crystal & case & functional & remark & result \\
\hline
hydrogenated amorphous silicon nitride (SiN:H) with 20% H (modelled as Si44N62H26) & reaction Si-N + HF → Si-F + H-N of one molecule with one Si-N bond, at one 1.78 Å bond picked for a low transition state, with the attacked Si bonded to 4 N, and the leaving N to 1 H and 2 Si at angles of 112° and 133° to the bond & rev-vdW-DF2 on r²SCAN+rVV10 geometries & not checked against measurements; the glass is a bond-switching model & energy of the molecule beside the bond before it reacts (relative to the free gas and the empty glass) -0.52 eV \\
Si2Cl6 adsorbed on W(110)-(2×1)-O with 0.5 ML O in threefold hollows & coverage 0.88 per nm², reacted: split into Si2Cl4 (on O and W) and 2 × Cl (on W), 2 Si-Cl bonds opened & rev-vdW-DF2 & not checked against measurements; other products may be lower & reactive adsorption energy from the gas (negative if exothermic) -2.41 eV \\